DFT results

Crystal  Theory  K/μ  Longitudinal wave velocity [km s⁻¹]  Transverse elastic wave velocity v$_t$ [km s⁻¹]  Mean acoustic wave velocity [km s⁻¹]  Θ$_D$ [K]  Lower limit of lattice thermal conductivity [W/m-K]
gamma-Cu$_3$SbS$_3$  DFT (r2SCAN)  2.70  3.68  1.83  2.06  229  0.57